Compound, Symmetry, Case, Theory, Remark, Result
MgSiN2, Pmc21, "bands: hse06, direction: fastest, kelvin: 600, field: 100, length: 50", ensemble Monte Carlo (on r2SCAN's valleys corrected by HSE06), -, "electron peak velocity v_peak at 600 K 1.94 10⁷ cm/s; field strength at which the electron drift velocity rises to 90% of its maximum (T = 600 K) 340 kV/cm; percentage fall in electron velocity from its maximum on doubling the field at 600 K 16 %; drift velocity of electrons at 600 K in an electric field of 100 kV/cm 0.84 10⁷ cm/s; mean electron energy ⟨E⟩ (F = 100 kV/cm, T = 600 K) 0.093 eV; average electron transit velocity for the first 50 nm traveled in a 100 kV/cm field at 600 K 0.79 10⁷ cm/s"
wurtzite MgS, P63mc, "bands: hse06, direction: fastest, kelvin: 600, field: 100, length: 50, height: 1.75", "ensemble Monte Carlo (on r2SCAN's valleys corrected by HSE06, with an input set by hand)", with an input chosen by hand, "electron peak velocity v_peak at 600 K 1.37 10⁷ cm/s; field strength at which the electron drift velocity rises to 90% of its maximum (T = 600 K) 180 kV/cm; threshold field E_th for peak electron velocity at 600 K 240 kV/cm; percentage fall in electron velocity from its maximum on doubling the field at 600 K 32 %; drift velocity of electrons at 600 K in an electric field of 100 kV/cm 0.73 10⁷ cm/s; mean electron energy ⟨E⟩ (F = 100 kV/cm, T = 600 K) 0.106 eV"